Crystal, Symmetry, Theory, Cell volume per atom [Å^3/atom]
monoclinic ZrSc₂Ir₆Co₃, "C2/m, monoclinic", GGA-PBEsol, 14
Sr3PSb, Pmmn, GGA-PBEsol, 33
tetragonal TiCo, "P4/mmm, tetragonal", GGA-PBEsol, 13
rhombohedral Pt₆Ga₈Ge, "R3̄, rhombohedral", PET-OMAD-S (machine-learned potential), 16